Simulation summary

Task: estimate the PET-OMAD-S (machine-learned potential) result for ZnCu2Au (space group P4/mmm).
Answer: Hill shear modulus 47.04 GPa, Young's modulus E in the Hill approximation 127.0 GPa, elastic stiffness c11 185.9 GPa, elastic stiffness c12 119.1 GPa, elastic stiffness c13 121.5 GPa and elastic stiffness c33 173.6 GPa

Task: estimate the PET-OMat-S (machine-learned potential) result for Mg3Sc4Ti (space group P4/mmm).
Answer: Hill shear modulus 26.68 GPa, Young's modulus E in the Hill approximation 67.91 GPa, elastic stiffness c11 91.64 GPa, elastic stiffness c12 14.45 GPa, elastic stiffness c13 42.79 GPa and elastic stiffness c33 64.44 GPa

Q: What does SG4 give for CdIn2GeAs4 (space group I-42m)?
A: The Hill shear modulus is 25.98 GPa, the Young's modulus E in the Hill approximation is 67.92 GPa, the elastic stiffness c11 is 82.92 GPa, the elastic stiffness c12 is 46.71 GPa, the elastic stiffness c13 is 47.75 GPa and the elastic stiffness c33 is 77.65 GPa.

Q: What does DFT-LDA give for half-Heusler IrNbGe?
A: The Hill shear modulus is 82.79 GPa, the Young's modulus E in the Hill approximation is 220.4 GPa, the elastic stiffness c11 is 299.7 GPa, the elastic stiffness c12 is 176.4 GPa and the elastic stiffness c44 is 100.8 GPa.

Q: What does PET-OMAD-S (machine-learned potential) give for Nb5VMo2 (space group C2)?
A: The Hill shear modulus is 45.65 GPa, the Young's modulus E in the Hill approximation is 125.9 GPa, the highest Gamma-point phonon wavenumber of the calculated cell is 239.0 cm-1, the ΔE_mix vs. Immm V3Mo and Immm Nb3Mo is 21.57 meV/atom, the ν_VRH is 0.379 and the aggregate compressional wave velocity V_P is 5.116 km/s.

Q: What does DFT (PBEsol) give for ordered Cd0.25Hg0.5Zn0.25Te (space group Cm)?
A: The Hill shear modulus is 15.76 GPa, the Young's modulus E in the Hill approximation is 42.16 GPa, the ν_VRH is 0.338, the aggregate compressional wave velocity V_P is 3.047 km/s, the polycrystalline shear wave velocity is 1.508 km/s and the Θ_D (elastic) is 157.7 K.

Q: What does PET-OMAD-S (machine-learned potential) give for SnRhScMg (space group F-43m)?
A: The Hill shear modulus is 21.11 GPa, the Young's modulus E in the Hill approximation is 59.11 GPa, the elastic stiffness c11 is 106.9 GPa, the elastic stiffness c12 is 94.38 GPa, the elastic stiffness c44 is 44.60 GPa and the ν_VRH is 0.400.

Q: What does DFT (PBEsol) give for ordered GaAs0.2Sb0.8 (space group Cm)?
A: The Hill shear modulus is 32.52 GPa, the Young's modulus E in the Hill approximation is 81.27 GPa, the ν_VRH is 0.249, the empirical-model Hv is 4.911 GPa, the aggregate compressional wave velocity V_P is 4.193 km/s and the polycrystalline shear wave velocity is 2.423 km/s.